Formula; Space group; Case; Method; Remark; Result
Zr4CoGa; P4/mcc; (101) surface, 8.3 Å film; PET-OMat-S (machine-learned potential); -; γ_surf 1.5 J/m2
ScY₄SiTe₅; C2/m; -; HSE06; doubtful: it includes the strain energy of another functional's geometry; formation enthalpy -1.5 eV per atom
AuCu2Sn4; R-3m; (10-11) surface, 11.2 Å film; r2SCAN+D3(BJ); -; work function Φ 4.3 eV
C14 V₂Ta(101̄0) surface; -; 4.4 Å film; r2SCAN; -; γ_surf 3.0 J/m2
Cr₄V₅(100) surface; I4/mmm; 8.7 Å film; PBEsol; -; DOS within ~0.2 eV of E_F 1.286 states/eV per atom
AgAuMgBa; R3m; Mg(Au)×, 32-atom cell, from the pure elements; HSE06; doubtful: it includes the strain energy of another functional's geometry; formation energy 1.5 eV
Au2SnSb; R3m; (11-20) surface, 6.2 Å film; r2SCAN; -; work function Φ 4.5 eV
MgCa₅TeS₅; Cm; -; r2SCAN; -; computed band gap E_g 2.5 eV